Calculated properties

Compound & Case & Method & Remark & Nuclear quadrupole coupling constant C_Q of ¹⁷O [MHz] & Electric-field-gradient (EFG) asymmetry η \\
\hline
amorphous InGaZnO$_4$ & O atom (bonded to 1 Ga and 2 Zn; 3.07 Å from the defect) at an O vacancy (charge 0; the missing O was bonded to 3 In and 1 Zn; nearest metals In at 1.7 Å, Zn at 1.7 Å, In at 2.3 Å, In at 2.6 Å and Ga at 3.6 Å) & r2SCAN & such values missed their lab check; a learned potential made the glass & 5.26 & 0.39 \\